Simulation summary

Sr2FeTaO6 in P4/mmm was studied in WC, where its N(E) within ~0.2 eV of E_F equals 0.256 states/eV per atom, its spin polarisation of the electronic states near the Fermi level equals -45.43 % and its largest on-site spin moment equals 3.316 Bohr magnetons.
ordered W0.25Mo0.75S1.5Se0.5 in Cm, no. 8 ((100) in-plane biaxial strain of +4.5%) was studied in r²SCAN+D3(BJ), where its volume equals 19.9 Å³/atom.
A sheet of C (-1% in-plane uniaxial strain perpendicular to the shortest lattice vector) was studied in GGA-PBEsol, where its WF equals 4.28 eV.
As1 Te1 in P6_3/mmc, no. 194 (relaxed from the NiAs structure type) was studied in GGA-PBE, where its formation energy equals 0.20 eV per atom.
2H-SnS2 in P-3m1, no. 164 (-1% strain applied along the [1-100] axis) was studied in PBEsol+D3, where its lowest zone-center optical phonon frequency (negative if imaginary) equals 211.8 cm^-1.
Within GGA-PBE, Al2 N1 P1 in P3m1, no. 156 (+2.4% strain applied along the [1-100] axis) (remark: doubtful: the k-mesh, or the interpolation on it, may be too coarse) is found to have a lowest zone-center optical phonon frequency (negative if imaginary) of 146.2 cm^-1.
B2 CoSi was studied in GGA-PBEsol, where its N(E) within ~0.2 eV of E_F equals 0.895 states/eV per atom, its average Fermi velocity equals 2.546 10⁵ m/s, its spin polarisation of the electronic states near the Fermi level equals -52.33 %, its largest on-site spin moment equals 0.476 Bohr magnetons and its energy difference ΔE with respect to the P213 phase equals 204.5 meV atom⁻¹.
Measurements on Ni (Fm-3m) find a saturation moment per atom of 0.604 μB (fcc). Ni in Fm-3m was studied in RPBE, where its magnetic moment equals 0.67 μB/atom.
Within GGA-PBEsol, Hg1 Pb1 S1 Se1 in Pmm2, no. 25 is found to have a volume of 25.3 Å³/atom.
Within HSE06@PBE, Al1 P1 S1 Zn1 in R3m, no. 160 is found to have a calculated minimum direct energy gap of 3.003 eV.
Fe1 Ir1 Ni2 in Fm-3m, no. 225 was studied in GGA-PBE (remark: doubtful), where its N(E) within ~0.2 eV of E_F equals 1.457 states/eV per atom and its average Fermi velocity equals 2.970 10⁵ m/s.
Within GGA-PBEsol, O6 Si2 Sn1 in C222, no. 21 (+1.2% strain applied along the [010] axis) is found to have a volume of 16.3 Å³/atom.